Simulation summary

Crystal, Symmetry, Functional, Formation energy [eV/atom]
ZrOsGe, #189, BEEF-vdW, -0.6
MnCo2AgN, P4/mmm, r2SCAN meta-GGA, -0.1